First-principles data

Task: estimate the optB88-vdW//rev-vdW-DF2 result for the reaction Ru(Me-amd)2(CO)2* → Ru(Me-amd)2(CO)* + CO* on Ru(0001) precovered with 4.4 C2H5 per nm² (1.59 nm² cell, Me-amd: N,N'-dimethylacetamidinate) (remark: the same calculation in rev-vdW-DF2 missed its lab check on clean surfaces' barriers; the barrier may be too high, as the path starts above the reactants' lowest state; the layer rearranges into a higher form than its reference, and a lower one may exist; the search may have missed a lower arrangement of the layer; the clean surface was searched harder than the layer; it binds differently on the clean surface).
Answer: ΔΔE_TS (covered − clean, each vs. gas phase) 2.68 eV

Q: What does RPBE//rev-vdW-DF2 give for the reaction Ir(CH2CHCHCH2)(Cp)* → Ir(CH2CHCCH2)(Cp)* + H* on Ir(211) precovered with 5.5 H per nm² (1.82 nm² cell) (remark: the clean surface was searched harder than the layer; it binds differently on the clean surface)?
A: The ΔΔE_TS (covered − clean, each vs. gas phase) is 1.15 eV.